DFT results

We ran DFT (r2SCAN) on orthorhombic CoNb₂S₄ (Pnnm, orthorhombic) and found that its highest spin moment in any atom-centred sphere is 2.04 Bohr magnetons and its energy change from the most favourable altermagnetic order to the most favourable competing order is -71 meV per magnetic atom.
We ran DFT (r2SCAN) on orthorhombic Hf₃Ti₂Rh₃ (Immm, orthorhombic) and found that its highest spin moment in any atom-centred sphere is 0.60 Bohr magnetons.
We ran DFT (r2SCAN) on rhombohedral Sc₄CoRh₂ (R3̄m, rhombohedral) and found that its highest spin moment in any atom-centred sphere is 1.12 Bohr magnetons.
When SrTe2F11 (Ibam) is calculated with DFT (r2SCAN), the highest spin moment in any atom-centred sphere is 0.27 Bohr magnetons and the energy change from the most favourable altermagnetic order to the most favourable competing order is -1.0 meV per magnetic atom.
We ran DFT (r2SCAN) on monoclinic Eu₅Ru₂O₁₂ (C2/m, monoclinic) and found that its highest spin moment in any atom-centred sphere is 6.00 Bohr magnetons.
When monoclinic Cr₂N (P2₁/c, monoclinic) is calculated with DFT (r2SCAN), the highest spin moment in any atom-centred sphere is 2.11 Bohr magnetons.
When orthorhombic MgVO₃ (Cmcm, orthorhombic) is calculated with r2SCAN+U, the highest spin moment in any atom-centred sphere is 0.72 Bohr magnetons.
We ran r2SCAN+U on monoclinic Tl₂NiSnO₆ (C2, monoclinic) and found that its highest spin moment in any atom-centred sphere is 1.70 Bohr magnetons.
We ran r2SCAN+U on ZrVO4 (P21/c) and found that its highest spin moment in any atom-centred sphere is 0.83 Bohr magnetons and its energy change from the most favourable altermagnetic order to the most favourable competing order is -15 meV per magnetic atom.
We ran DFT (r2SCAN) on orthorhombic Ca₂MnS₃ (Pnma, orthorhombic) and found that its highest spin moment in any atom-centred sphere is 4.05 Bohr magnetons and its energy change from the most favourable altermagnetic order to the most favourable competing order is -73 meV per magnetic atom.
When Li2CoCrO4 (P2/m) is calculated with r2SCAN+U, the highest spin moment in any atom-centred sphere is 2.39 Bohr magnetons.
When NiV2Se4 (C2/m) is calculated with DFT (r2SCAN), the highest spin moment in any atom-centred sphere is 1.83 Bohr magnetons.